{"formula": "(101) surface of α-cristobalite SiO2 with 4.9 Q³ silanols/nm²", "case": "band of the Hf-O stretch of OH bonded to Hf (the highest in wavenumber of 3 such; one mode per cell) at the reacting site after the step O-Hf(C5H5)(OH)2* + H2O → O-Hf(OH)3* + CpH (earlier: HfCp(NMe2)3 binds at O-H and loses NMe2 as HNMe2, then H2O replaces the grafted group's NMe2 with OH, releasing HNMe2 (twice)), A_cell = 1.6 nm²", "xc": "rev-vdW-DF2", "remark": "the product may have lower forms", "mean length of the bonds involved in the stretch [angstrom]": 1.916}